Computed values

Q: What does r²SCAN give for an In atom (bonded to 6 O; 3.96 Å from the defect) at interstitial H (charge -1; as a hydroxyl; nearest metals Ga at 2.3 Å, In at 2.8 Å, In at 2.9 Å, In at 3.2 Å and In at 3.3 Å) in non-crystalline InGaZnO$_{4}$ (remark: such values missed their lab check, which had only other elements; a learned potential made the glass; it may ionize in a larger cell; metals trap two of the electrons, and in HSE06 such forms are almost never as stable as charge +1)?
A: The C_Q (e²qQ/h) of ¹¹⁵In is 133 MHz and the quadrupole asymmetry parameter η is 0.47.